Calculated properties

Task: estimate the r²SCAN result for CuO (C2/m).
Answer: d_NN(Cu–O) 1.91 angstrom

Q: What does r²SCAN give for V8MoRu2 (C2/m)?
A: The real part of the relative permittivity at 633 nm is 1.9 and the Im(ε) at 633 nm is 34.